Simulation summary

[DFT (r2SCAN)] Hf2RuOs in Fm-3m: E_form = -0.82 eV/atom
[DFT (r2SCAN)] TiGeO4 in I41md: E_form = -2.52 eV/atom
[DFT (r2SCAN)] HfTiCN in R3m: E_form = -1.50 eV/atom
[DFT (r2SCAN)] thorium sesquisulfide in Pnma: E_form = -2.23 eV/atom [measured: formation enthalpy -258.6 kcal/mol (298 K, solution calorimetry)]
[DFT (r2SCAN)] WFe15P64 in P1: E_form = -0.30 eV/atom
[DFT (r2SCAN)] Ni3Zn in I4/mmm: E_form = -0.11 eV/atom
[DFT (r2SCAN)] beta-titanium, no spin: E_form = 0.15 eV/atom
[r2SCANh] Ba8Ca7La8Bi8SnO48 in C2/m: E_form = -2.55 eV/atom
[DFT (r2SCAN)] CdGaPS in R3m: E_form = -0.35 eV/atom
[r2SCAN+rVV10] Hf6N in P-31m: E_form = -0.62 eV/atom
[DFT (r2SCAN)] K2Au3 in Immm: E_form = -0.37 eV/atom
[DFT (r2SCAN)] SrTa4O11 in P6322: E_form = -3.22 eV/atom
[DFT (r2SCAN)] Na2Zn2Se3 in C2/c: E_form = -1.04 eV/atom
[DFT (r2SCAN)] Li8CrO6 in P63cm: E_form = -2.10 eV/atom
[DFT (r2SCAN)] Ba2SnGeF12 in R-3, no spin: E_form = -3.37 eV/atom
[r2SCAN+rVV10] Sc4HfN4 in I4/m: E_form = -1.96 eV/atom
[DFT (r2SCAN)] La4Pt2Bi in Cmcm: E_form = -1.10 eV/atom
[DFT (r2SCAN)] Fe2Zn in P-3m1: E_form = 0.08 eV/atom
[r2SCAN+rVV10] lead selenate in P21/c: E_form = -1.09 eV/atom [measured: formation enthalpy -148 kcal/mol (single crystal, 298 K)]
[r2SCAN+rVV10] Sr3Al2N4 in Pnna: E_form = -1.27 eV/atom
[DFT (r2SCAN)] wolframite-type scandium niobate: E_form = -3.37 eV/atom
[r2SCAN+rVV10] Li2TeCl6 in P321: E_form = -1.37 eV/atom
[DFT (r2SCAN)] Ag2HgSiSeS3 in Cm: E_form = -0.39 eV/atom
[DFT (r2SCAN)] Nb3Mo5 in P4/mmm: E_form = -0.12 eV/atom